DFT results

AsSeCl (P63mc) by r2SCAN+D3(BJ) => harmonic mean of the directional hole effective masses 0.838 m_0
ordered Cs0.2Rb0.8Br (I4/mmm) by r2SCAN+SOC => harmonic mean of the directional hole effective masses 1.440 m_0
S6Sb4Se2Si (R3m) by GGA-PBEsol => harmonic mean of the directional hole effective masses 0.637 m_0, GH 6.42 GPa, Young's modulus (Voigt–Reuss–Hill average) 18.25 GPa, frequency of the highest optical mode at Γ in the computed cell 470.5 cm⁻¹, median of the energy distribution of optical transitions 3.373 eV, enthalpy of mixing ΔH_mix from the F-43m end members Sb4SiSe8 and Sb4SiS8 2.836 meV per atom
Ga4NP2Sb (Fmm2) by r²SCAN => harmonic mean of the directional hole effective masses 0.304 m_0
Ag2S4SiZn (Pmn21) by r²SCAN => harmonic mean of the directional hole effective masses 1.033 m_0
CaCl8MgSr2 (Immm) by r²SCAN => harmonic mean of the directional hole effective masses 2.301 m_0, enthalpy of mixing ΔH_mix from the Cmmm end members SrCaCl4 and SrMgCl4 2.294 meV per atom
Al3As2GaSb2 (Cmm2) by LDA => harmonic mean of the directional hole effective masses 0.154 m_0, enthalpy of mixing ΔH_mix from the P-43m end members Al3GaSb4 and Al3GaAs4 30.66 meV per atom, GH 37.29 GPa, Young's modulus (Voigt–Reuss–Hill average) 93.67 GPa, frequency of the highest optical mode at Γ in the computed cell 363.6 cm⁻¹, polycrystalline Poisson's ratio ν (Hill average) 0.256
HfO4Sn (I41/amd) by mBEEF (remark: doubtful) => harmonic mean of the directional hole effective masses 1.722 m_0
HfO6SiSn2 (R3) by optB88-vdW => harmonic mean of the directional hole effective masses 0.478 m_0
AsB2Ga4N4P (Cm) by LDA => harmonic mean of the directional hole effective masses 0.312 m_0
LaLu3W6O24 (P1) by r²SCAN => harmonic mean of the directional hole effective masses 4.239 m_0, median of the energy distribution of optical transitions 8.383 eV, enthalpy of mixing ΔH_mix from the C2/c end members La2W3O12 and Lu2W3O12 7.667 meV per atom
Al2As2GaSb (Imm2) by GGA-PBEsol (remark: doubtful) => harmonic mean of the directional hole effective masses 0.168 m_0
BaHgKSb (F-43m) by GGA-PBEsol => harmonic mean of the directional hole effective masses 0.393 m_0
AlF6LiRb2 (P-3m1) by GGA-PBEsol => harmonic mean of the directional hole effective masses 6.650 m_0, GH 8.93 GPa, Young's modulus (Voigt–Reuss–Hill average) 23.93 GPa, elastic stiffness c11 49.29 GPa, elastic stiffness c12 17.65 GPa
ordered K0.5Na1.5O (Imma) by r2SCAN+D3(BJ) (remark: doubtful) => harmonic mean of the directional hole effective masses 5.196 m_0
NaBH3 (P-1) by r²SCAN => harmonic mean of the directional hole effective masses 1.407 m_0
Mg4Pb4SSe4Te3 (P1) by GGA-PBEsol => harmonic mean of the directional hole effective masses 0.555 m_0, enthalpy of mixing ΔH_mix from the C2/m end members MgPbSSe and MgPbTeSe 7.178 meV per atom
InSbSe3 (Cmc21), nanosheet, 1L by TM => harmonic mean of the directional hole effective masses 0.331 m_0
CaMgSe4Zn2 (Amm2) by TASK (remark: doubtful) => harmonic mean of the directional hole effective masses 1.653 m_0
AlPo2Tl (I4/mcm) by SCAN+rVV10 => harmonic mean of the directional hole effective masses 0.493 m_0
InTaOBr4 (C2), sheet, 2 layers by rVV10 => harmonic mean of the directional hole effective masses 0.426 m_0
CsTl2H3F6 (C2/m) by optPBE-vdW (remark: doubtful) => harmonic mean of the directional hole effective masses 2.719 m_0
Mg2N3Nb (C2/c) by GGA-PBEsol => harmonic mean of the directional hole effective masses 0.648 m_0, GH 71.25 GPa, Young's modulus (Voigt–Reuss–Hill average) 185.1 GPa, polycrystalline Poisson's ratio ν (Hill average) 0.299, polycrystalline longitudinal elastic wave velocity vl 7.713 km s⁻¹, transverse wave speed cT in a polycrystalline solid 4.130 km s⁻¹
ilmenite-type Cl3MnNa by GGA-PBEsol (remark: doubtful) => harmonic mean of the directional hole effective masses 4.181 m_0
Tl2HgSiTe4 (I-42m) by r²SCAN => harmonic mean of the directional hole effective masses 0.416 m_0
KNaSe2Zn (C2/c) by r2SCAN+D3(BJ) => harmonic mean of the directional hole effective masses 0.852 m_0
Cu2MgSe3SiTe (Cm) by LDA => harmonic mean of the directional hole effective masses 0.281 m_0
Ca3Ge2S8Sr (C2) by GGA-PBEsol => harmonic mean of the directional hole effective masses 0.844 m_0, enthalpy of mixing ΔH_mix from the Fddd end members Ca2GeS4 and Sr2GeS4 2.117 meV per atom
BaO4SrTl4 (P2/m) by vdW-DF3-opt1 (remark: doubtful) => harmonic mean of the directional hole effective masses 0.619 m_0
ordered Hf0.25Zr0.75O2 (Pm) by GGA-PBEsol => harmonic mean of the directional hole effective masses 1.078 m_0, median of the energy distribution of optical transitions 7.986 eV, enthalpy of mixing ΔH_mix from the Pnma end members HfO2 and ZrO2 0.520 meV per atom
NbRb3S2Te2 (Fmm2) by MS1 (remark: doubtful) => harmonic mean of the directional hole effective masses 1.124 m_0
SrH2S2 (P-3m1), sheet, 2 layers by LDA => harmonic mean of the directional hole effective masses 0.760 m_0